{"compound": "Y2Pt", "space_group": "Pnma", "system": "(001) surface", "method": "r2SCAN meta-GGA", "remark": "on (001), next to Y", "activation barrier Ea for CH4(ads) dissociation calculated with the r2SCAN functional [eV]": 0.88, "energy barrier for dissociating gaseous CH4 on the surface (r²SCAN) [eV]": 0.709, "ETS(CH4 dissociation, r²SCAN) [eV]": 0.71}
{"compound": "Heusler Ni2NbGa", "space_group": "Fm-3m", "system": "(110) facet", "method": "r2SCAN meta-GGA", "remark": "on (110), C next to Nb, H to Nb and Ni", "activation barrier Ea for CH4(ads) dissociation calculated with the r2SCAN functional [eV]": 0.70, "energy barrier for dissociating gaseous CH4 on the surface (r²SCAN) [eV]": 0.395, "r2SCAN dissociative adsorption energy of CH4 (adjacent fragments) [eV]": -0.61, "ETS(CH4 dissociation, r²SCAN) [eV]": 0.39}
{"compound": "TaIr2Zn", "space_group": "I4/mmm", "system": "(112) facet", "method": "r2SCAN meta-GGA", "remark": "on (112), C next to Ta, H to Ir and Ta", "activation barrier Ea for CH4(ads) dissociation calculated with the r2SCAN functional [eV]": 0.81, "energy barrier for dissociating gaseous CH4 on the surface (r²SCAN) [eV]": 0.602, "ETS(CH4 dissociation, r²SCAN) [eV]": 0.60}
{"compound": "tetragonal Cd3P2", "system": "(101) facet", "method": "r2SCAN meta-GGA", "remark": "on (101), C next to Cd, H to Cd and P", "activation barrier Ea for CH4(ads) dissociation calculated with the r2SCAN functional [eV]": 1.62, "energy barrier for dissociating gaseous CH4 on the surface (r²SCAN) [eV]": 1.53, "ETS(CH4 dissociation, r²SCAN) [eV]": 1.53}
{"compound": "Nb3Te", "space_group": "Pm-3n", "system": "(110) facet", "method": "r2SCAN meta-GGA", "remark": "on (110), next to Nb", "activation barrier Ea for CH4(ads) dissociation calculated with the r2SCAN functional [eV]": 0.66, "energy barrier for dissociating gaseous CH4 on the surface (r²SCAN) [eV]": 0.429, "r2SCAN dissociative adsorption energy of CH4 (adjacent fragments) [eV]": -0.70, "ETS(CH4 dissociation, r²SCAN) [eV]": 0.43}
{"compound": "Ba8Nb7O24", "space_group": "P3m1", "system": "(0001) facet", "method": "r2SCAN meta-GGA", "remark": "on the Ba side of (0001), C next to Ba and Nb, H to O", "activation barrier Ea for CH4(ads) dissociation calculated with the r2SCAN functional [eV]": 2.74, "energy barrier for dissociating gaseous CH4 on the surface (r²SCAN) [eV]": 2.59, "ETS(CH4 dissociation, r²SCAN) [eV]": 2.59}
{"compound": "pyrochlore Nd2Ru2O7", "system": "(110) facet", "method": "r2SCAN meta-GGA", "remark": "on (110), C next to Ru, H to O and Ru", "activation barrier Ea for CH4(ads) dissociation calculated with the r2SCAN functional [eV]": 0.85, "energy barrier for dissociating gaseous CH4 on the surface (r²SCAN) [eV]": 0.67, "ETS(CH4 dissociation, r²SCAN) [eV]": 0.67}
{"compound": "Rb2GeSe3", "space_group": "C2/m", "system": "(11-1) facet", "method": "r2SCAN meta-GGA", "remark": "on (11−1), C next to Ge, H to Se", "activation barrier Ea for CH4(ads) dissociation calculated with the r2SCAN functional [eV]": 2.83, "energy barrier for dissociating gaseous CH4 on the surface (r²SCAN) [eV]": 2.723, "r2SCAN dissociative adsorption energy of CH4 (adjacent fragments) [eV]": 1.27, "ETS(CH4 dissociation, r²SCAN) [eV]": 2.72}
{"compound": "TbSe2", "space_group": "P21/c", "system": "(100) facet", "method": "r2SCAN meta-GGA", "remark": "on (100), C next to Tb, H to Se", "activation barrier Ea for CH4(ads) dissociation calculated with the r2SCAN functional [eV]": 2.37, "energy barrier for dissociating gaseous CH4 on the surface (r²SCAN) [eV]": 2.279, "ETS(CH4 dissociation, r²SCAN) [eV]": 2.28}
{"compound": "Y2Rh2Ga", "space_group": "Immm", "system": "(001) facet", "method": "r2SCAN meta-GGA", "remark": "on (001), C next to Y, H to Rh and Y", "activation barrier Ea for CH4(ads) dissociation calculated with the r2SCAN functional [eV]": 1.02, "energy barrier for dissociating gaseous CH4 on the surface (r²SCAN) [eV]": 0.89, "r2SCAN dissociative adsorption energy of CH4 (adjacent fragments) [eV]": -0.01, "ETS(CH4 dissociation, r²SCAN) [eV]": 0.89}
{"compound": "CaCu4Sn2", "space_group": "I4/mcm", "system": "(100) facet", "method": "r2SCAN meta-GGA", "remark": "on (100), C next to Ca, H to Ca and Cu", "activation barrier Ea for CH4(ads) dissociation calculated with the r2SCAN functional [eV]": 1.79, "energy barrier for dissociating gaseous CH4 on the surface (r²SCAN) [eV]": 1.553, "ETS(CH4 dissociation, r²SCAN) [eV]": 1.55}
{"compound": "Sr3MgAu3", "space_group": "C2/m", "system": "(20-1) facet", "method": "r2SCAN meta-GGA", "remark": "on (20−1), C next to Sr, H to Au and Sr", "activation barrier Ea for CH4(ads) dissociation calculated with the r2SCAN functional [eV]": 1.33, "energy barrier for dissociating gaseous CH4 on the surface (r²SCAN) [eV]": 1.206, "ETS(CH4 dissociation, r²SCAN) [eV]": 1.21}
{"compound": "chalcopyrite AgGaS2", "system": "(110) facet", "method": "r2SCAN meta-GGA", "remark": "on (110), C next to Ga, H to S", "activation barrier Ea for CH4(ads) dissociation calculated with the r2SCAN functional [eV]": 1.60, "energy barrier for dissociating gaseous CH4 on the surface (r²SCAN) [eV]": 1.499, "r2SCAN dissociative adsorption energy of CH4 (adjacent fragments) [eV]": 0.21, "ETS(CH4 dissociation, r²SCAN) [eV]": 1.50}
{"compound": "Hf6Os7Al16", "space_group": "Fm-3m", "system": "(111) facet", "method": "r2SCAN meta-GGA", "remark": "on the Hf side of (111), next to Hf", "activation barrier Ea for CH4(ads) dissociation calculated with the r2SCAN functional [eV]": 0.65, "energy barrier for dissociating gaseous CH4 on the surface (r²SCAN) [eV]": 0.424, "ETS(CH4 dissociation, r²SCAN) [eV]": 0.42}
{"compound": "TaSn2", "space_group": "Fddd", "system": "(011) surface", "method": "r2SCAN meta-GGA", "remark": "on (011), next to Ta", "activation barrier Ea for CH4(ads) dissociation calculated with the r2SCAN functional [eV]": 0.88, "energy barrier for dissociating gaseous CH4 on the surface (r²SCAN) [eV]": 0.734, "r2SCAN dissociative adsorption energy of CH4 (adjacent fragments) [eV]": 0.24, "ETS(CH4 dissociation, r²SCAN) [eV]": 0.73}
{"compound": "AgHg2GaSe4", "space_group": "I-42m", "system": "(001) surface", "method": "r2SCAN meta-GGA", "remark": "on (001), C next to Hg, H to Se", "activation barrier Ea for CH4(ads) dissociation calculated with the r2SCAN functional [eV]": 2.57, "energy barrier for dissociating gaseous CH4 on the surface (r²SCAN) [eV]": 2.496, "r2SCAN dissociative adsorption energy of CH4 (adjacent fragments) [eV]": 1.10, "ETS(CH4 dissociation, r²SCAN) [eV]": 2.50}
{"compound": "ScFeAl", "space_group": "Amm2", "system": "(100) facet", "method": "r2SCAN meta-GGA", "remark": "on the Sc side of (100), next to Sc", "activation barrier Ea for CH4(ads) dissociation calculated with the r2SCAN functional [eV]": 1.19, "energy barrier for dissociating gaseous CH4 on the surface (r²SCAN) [eV]": 1.039, "ETS(CH4 dissociation, r²SCAN) [eV]": 1.04}
{"compound": "Nb3O", "space_group": "R-3c", "system": "(10-14) surface", "method": "r2SCAN meta-GGA", "remark": "on (10−14), next to Nb", "activation barrier Ea for CH4(ads) dissociation calculated with the r2SCAN functional [eV]": 0.27, "energy barrier for dissociating gaseous CH4 on the surface (r²SCAN) [eV]": 0.056, "r2SCAN dissociative adsorption energy of CH4 (adjacent fragments) [eV]": -1.27, "ETS(CH4 dissociation, r²SCAN) [eV]": 0.06}
{"compound": "A15 Nb3Rh", "system": "(100) facet", "method": "r2SCAN meta-GGA", "remark": "on the Nb2Rh side of (100), next to Nb", "activation barrier Ea for CH4(ads) dissociation calculated with the r2SCAN functional [eV]": 0.34, "energy barrier for dissociating gaseous CH4 on the surface (r²SCAN) [eV]": 0.085, "r2SCAN dissociative adsorption energy of CH4 (adjacent fragments) [eV]": -0.96, "ETS(CH4 dissociation, r²SCAN) [eV]": 0.09}
{"compound": "TiCo7", "space_group": "Fm-3m", "system": "(111) facet", "method": "r2SCAN meta-GGA", "remark": "on the TiCo3 side of (111), next to Ti", "activation barrier Ea for CH4(ads) dissociation calculated with the r2SCAN functional [eV]": 0.79, "energy barrier for dissociating gaseous CH4 on the surface (r²SCAN) [eV]": 0.587, "ETS(CH4 dissociation, r²SCAN) [eV]": 0.59}
{"compound": "Ti5Cu", "space_group": "Cmmm", "system": "(010) surface", "method": "r2SCAN meta-GGA", "remark": "on the TiCu side of (010), C next to Ti, H to Cu and Ti", "activation barrier Ea for CH4(ads) dissociation calculated with the r2SCAN functional [eV]": 0.78, "energy barrier for dissociating gaseous CH4 on the surface (r²SCAN) [eV]": 0.599, "r2SCAN dissociative adsorption energy of CH4 (adjacent fragments) [eV]": -0.33, "ETS(CH4 dissociation, r²SCAN) [eV]": 0.60}